compound, method, defect formation energy relative to the atom in c-Si [eV]
"Si hopping along Si⁰-Si²⁺-O at a Si(001)/SiO2 interface, model A (entry 22: Si-Si 2.38 Å, Si-O-Si 139°)", HSE06, 3.93